Calculated properties

[PBEsol on HSE06 geometries] wurtzite GaN (No. 186), lead atom occupying a gallium lattice site, defect charge 0, electron spin 1/2, point symmetry close to C_3v: total spin-up minus spin-down population of the Ga atoms = 0.06 electrons, total spin-up minus spin-down population of the N atoms = 0.76 electrons, total spin-up minus spin-down population of the Pb atoms = 0.18 electrons
[PBEsol on HSE06 geometries] monoclinic ZrO2 (P21/c), Ga on Zr's site, charge +1, spin 1, about C1 symmetry (remark: a lower, rearranged state exists): total spin-up minus spin-down population of the Ga atoms = -0.01 electrons, total spin-up minus spin-down population of the O atoms = 2.07 electrons, total spin-up minus spin-down population of the Zr atoms = -0.06 electrons